crystal, symmetry, theory, result
CrOBr2, Immm, r2SCAN+U+rVV10, magnetic moment 0.50 μB/atom
Ba₂Au₃ZnIn₄, P4̄m2, r2SCAN, nearest neighbours (Au–In) 2.78 Å; nearest neighbours (Zn–In) 2.78 Å; nearest neighbours (Ba–In) 3.66 Å
TaNi15Cu4, P4/mmm, r2SCAN, states at Fermi level with spin-orbit coupling 0.73 per eV per atom; cohesive energy with spin-orbit coupling 4.60 eV/atom
KPbLaBr₆, P3̄1c, r2SCAN+rVV10, gap slope with pressure 8.0 meV/GPa; calculated gap slope with log volume -0.12 eV; calculated least direct gap slope with log volume -0.22 eV; hydrostatic bulk modulus 14.7 GPa
LiY₂Os, Fm3̄m, r2SCAN, nearest neighbours (Li–Y) 3.00 Å; nearest neighbours (Y–Os) 3.00 Å
Ba₂Pt₉Al₁₆, Immm, r2SCAN, width of hyperbolic range 0.00 eV; mean interband ε2 from 800 to 2500 nm 36
Rh₂MnIn, Fm3̄m, r2SCAN, interband ε2 (3 eV) 13; interband ε2 (5 eV) 7.6
Cr3SnS8, R-3m, r2SCAN, "sizes of spin moments (with spin-orbit coupling, Cr) 2.50 μB; sizes of spin moments (with spin-orbit coupling, S) 0.20 μB; net spin moment (with spin-orbit coupling) 6.44 μB per formula unit"
RhPd₅, Cmmm, r2SCAN, field gradient Vzz (Rh) -0.77 ×10²¹ V/m²; field gradient's asymmetry (Rh) 0.02
NaAg₂HCl₄, Fmm2, r2SCAN, hole mass (along c) 0.39 m_e; hole mass (along a) 0.58 m_e
Cs₂NiIrO₆, P3̄m1, HSE06, calculated band gap 2.16 eV
Hf₃NiIr₂ZnAl₂, Amm2, r2SCAN, formation energy -0.82 eV/atom